Simulation summary

formula & space group & functional & result \\
\hline
HfPd5As & P4/mmm & r²SCAN & average Bader charge of Hf 1.88 e; average Bader charge of Pd -0.39 e; average Bader charge of As 0.05 e \\
orthorhombic Al2Au3Ca2 & Cmcm & r²SCAN & C11 126 GPa; C12 49.0 GPa; C13 64.2 GPa; C22 148 GPa; C23 51.5 GPa; C33 116 GPa \\
triclinic Sc(OH)Br2·5H2O & P-1 & r²SCAN with spin–orbit coupling & r2SCAN+SOC band gap 4.61 eV \\
monoclinic UCe2Na2Se6 & C2/m & r²SCAN+rVV10 & hull distance 48 meV atom⁻¹; cohesive energy Ec 4.82 eV per atom; density 5.37 g/cm3; formation energy per atom including spin-orbit coupling -1.801 eV per atom \\
orthorhombic RhLaSb & Pnma & r²SCAN & G-modulus 38.0 GPa; Young's modulus 101 GPa; Poisson's ratio σ 0.33; density 8.56 g/cm3; bulk modulus (K) 97.3 GPa; universal anisotropy 0.34 \\
tetragonal TBCCO-2201 & I4/mmm & HSE06 & calculated min. direct gap 1.32 eV \\
MgFeIr6 & P4/mmm & r²SCAN & orbital-resolved DOS at EF for Fe 3d (eV⁻¹ per Fe atom) 0.52; orbital-resolved DOS at EF for Ir 5d (eV⁻¹ per Ir atom) 0.89 \\
Tl3AlCl6 & Cmc21 & r²SCAN+rVV10 & average Bader volume of Tl 33.2 Å3; average Bader volume of Al 4.5 Å3; average Bader volume of Cl 34.8 Å3 \\